Pt12InSn3 (P4/mmm), aluminum at the platinum position (site 1 of 5), 1/24 substitution by r2SCAN+rVV10 → ΔE_sub -0.72 eV
K2Na2SeTe (P4mm), silver at the sodium position, 1/8 substitution by r²SCAN → ΔE_sub 1.45 eV
Sr6Ga5N (R-3c), iron at the gallium position (3-fold site), 1/10 substitution by PBEsol → ΔE_sub 2.36 eV
TiNb3C2N2 (R3m), Se substituting for C (next to 3 Nb and 3 Ti), 1 in 8 by r2SCAN+D3(BJ) (remark: doubtful) → ΔE_sub 2.62 eV
Ti3GaO (Cmcm), molybdenum at the titanium position (site 2 of 2), 1/18 substitution by r²SCAN → ΔE_sub 1.54 eV
niobium disilicide (P3112), titanium at the niobium position, 1/9 substitution by r2SCAN+SOC (remark: doubtful: it includes the strain energy of another functional's geometry) → ΔE_sub -0.04 eV
diniobium carbide (P-3m1), zirconium at the niobium position, 1/18 substitution by PBEsol → ΔE_sub 0.02 eV
LiBa2AgP2 (P-6m2), palladium at the lithium position, 1/4 substitution by PBEsol → ΔE_sub 0.30 eV